Formula, Symmetry, Theory, Result
CuAu₆Al, "Cmmm, orthorhombic", r2SCAN, "real dielectric function ε_1(633 nm) -12; optical dielectric constant (imaginary part, 633 nm) 11"
Ca₂AuGa₁₂, "P4/mmm, tetragonal", r2SCAN, "free-carrier plasma frequency 4.75 eV; rms band velocity at the Fermi level 10.2 ×10⁵ m/s; figure of merit ρ_0λ 23.8 ×10⁻¹⁶ Ω m²; ħω_p,min 1.89 eV; plasma frequency along the direction where it is highest 5.66 eV; electrical resistivity times electron mean free path (ρ·λ) for transport along the best axis 17.1 ×10⁻¹⁶ Ω m²"